r2SCAN+rVV10 predicts that Bi1 I1 O3 Te1 in P2_1/c, No. 14 has an electron mass within layers of 0.71 m_e, an electron density of states mass of 1.8 m_e, an effective density of conduction states at 300 K of 6.2e+19 per cm³, a distance to the next conduction band of 0.00 eV, a hole mass of 2.6 m_e and a hole mass within layers of 1.9 m_e.
r2SCAN+rVV10 predicts that Ba2 Ce1 P4 Th1 in P2/m, No. 10 has a mean electron effective mass of 2.60 electron masses.
r2SCAN predicts that YCo3Al2 in P6/mmm has an interband ε2 (3 eV) of 8.7 and an interband ε2 (5 eV) of 7.0.
r2SCAN+rVV10 predicts that PbTe in P63/mmc has a hole mass (in the ab plane) of 0.33 m_e and a hole mass (along c) of 0.19 m_e. In experiments on PbTe (halite, Fm-3m), the hole mass is 0.2 m_e (300 K). In experiments on PbTe (rock salt, Fm-3m), the hole mass is 0.2 m_e.
HSE06 predicts that F6 In1 Li1 Si1 in P312, No. 149 has a calculated least direct gap of 5.07 eV and a calculated band gap with spin-orbit coupling of 4.84 eV.
r2SCAN gives In1 P1 Sc3 in Pm-3m, No. 221 a bulk modulus of 76 GPa.
r2SCAN+U+rVV10 gives PbFe2I8 in C2/m a mean spins with what they induce (Fe) of 5 μB.
r2SCAN predicts that LaPtAl4Ge2 in R-3m has an electrons per atom (filled shells, Al 3p) of 2.0, a band centre from the Fermi level (filled shells, Al 3p) of -4.05 eV, an electrons per atom (filled shells, Ge 4s) of 1.3, a band centre from the Fermi level (filled shells, Ge 4s) of -8.73 eV, an electrons per atom (filled shells, Ge 4p) of 3.1 and a band centre from the Fermi level (filled shells, Ge 4p) of -2.75 eV.